Calculated properties

the reaction CH2CHC* → CHCHC* + H* on Ru/Si-terminated CsCl-type RuSi(110) was studied in optB88-vdW//rev-vdW-DF2 (remark: the same calculation in rev-vdW-DF2 missed its lab check), where its activation barrier from the adsorbed reactant equals 1.47 eV.

the reaction HCOOH* → HCO* + OH* on Ru(0001) precovered with 1.3 (EtCp) per nm² (1.59 nm² surface supercell) was studied in optB88-vdW//rev-vdW-DF2 (remark: the same calculation in rev-vdW-DF2 missed its lab check on clean surfaces' barriers), where its activation barrier from the adsorbed reactant equals 0.17 eV.

Within r2SCAN+rVV10//rev-vdW-DF2, the surface reaction CH2OH* → CHOH* + H* on the Ni-terminated δ-Ni2Si(100) surface (axes b < a < c) (remark: the same calculation in rev-vdW-DF2 missed its lab check) is found to have an activation barrier from the adsorbed reactant of 0.62 eV.

Within r2SCAN+rVV10//rev-vdW-DF2, the dissociation of adsorbed SiN into adsorbed N and Si on Mo(110) (remark: the same calculation in rev-vdW-DF2 missed its lab check) is found to have an activation barrier from the adsorbed reactant of 0.30 eV.

the loss of one O atom from adsorbed CH3O to the W(110) surface, leaving CH3* and O* was studied in RPBE//rev-vdW-DF2, where its activation barrier from the adsorbed reactant equals 1.08 eV.

the bond scission of adsorbed CH3NH2 that gives CH3* and NH2* on Si-terminated C54-type TiSi2(111) was studied in rev-vdW-DF2 (remark: this method missed its lab check), where its activation barrier from the adsorbed reactant equals 1.83 eV and its energy of the transition state relative to the gas-phase reactant equals 0.97 eV.

ligand dissociation AlH(acac)* → acac* + AlH* on the (111) facet of Rh (acac: acetylacetonate) was studied in r2SCAN+rVV10//rev-vdW-DF2 (remark: the same calculation in rev-vdW-DF2 missed its lab check; the slab's lower magnetic state isn't used), where its activation barrier from the adsorbed reactant equals 1.66 eV.

Within optB88-vdW//rev-vdW-DF2, the reaction CH2CH* → CH2C* + H* on Si-terminated hexagonal MoSi2(10-11) (remark: the same calculation in rev-vdW-DF2 missed its lab check) is found to have an activation barrier from the adsorbed reactant of 1.19 eV.

Within rev-vdW-DF2, the reaction SiH3OC(CH3)(CHC(CH3)(O))* → SiH2OC(CH3)(CHC(CH3)(O))* + H* on Ir(211) (remark: this method missed its lab check; a lower, chelated state may have been missed; it probably has a faster way to split; the saddle is mainly another motion than the bond's breaking) is found to have an activation barrier from the adsorbed reactant of 0.20 eV.

breakdown of CCC already adsorbed on Al/Rh-terminated RhAl(110) into C2* and adsorbed C was studied in RPBE//rev-vdW-DF2, where its activation barrier from the adsorbed reactant equals 1.36 eV.

the surface reaction Mo(NH)F4(ads) → Mo(NH)F3(ads) + F(ads) on the Mo/N-terminated (001) plane of β-Mo2N was studied in r2SCAN+rVV10//rev-vdW-DF2 (remark: the same calculation in rev-vdW-DF2 missed its lab check), where its activation barrier from the adsorbed reactant equals 0.70 eV.

loss of one H atom from adsorbed CH2NH2 to the surface, forming CHNH2* and H*, on Si-terminated NiSi2(111) was studied in RPBE//rev-vdW-DF2, where its activation barrier from the adsorbed reactant equals 1.36 eV.

Within r2SCAN+rVV10//rev-vdW-DF2, *Ta(NH2)F5 → *Ta(HF)(NH)F4 on ε-TaN(10-11) (N-terminated) (remark: the same calculation in rev-vdW-DF2 missed its lab check; a bond is so stretched that an adsorbate may be little more than its pieces; the barrier may be far too high, as the path may not begin at the reactant's lowest pose; only an estimate, as no saddle converged) is found to have an activation barrier from the adsorbed reactant of 1.44 eV.